Computed values

CuFeBi (P4/nmm), -0.8% [001] uniaxial strain | HISS | net magnetization 0.91 μ_B/atom
HfSe$_2$ (P6$_3$/mmc) | LDA (VWN) (remark: doubtful: it includes the strain energy of another functional's geometry) | relative energy E$_{rel}$ (reference: Pnma structure) 19.52 meV per atom
Sc4PbTe3 (Pm-3m) | LDA | volume per atom 23.9 Å3/atom
EuNiSnGe$_2$ (I4mm), in the unit cell of CaNiSnGe$_2$ | PBEsol | mean nearest-neighbour (NN) spacing 2.550 Å | average nearest-neighbor distance at the 17-coordinate Eu site 3.370 Å